Computed values

NaBBr4 (space group I4_1/a)
functional: r2SCAN, of the electrons alone, at long wavelengths
optical birefringence: 0.010
refractive index n: 1.723

Hf2V3Os (space group R-3m)
functional: r2SCAN
average volume per atom: 16 Å3/atom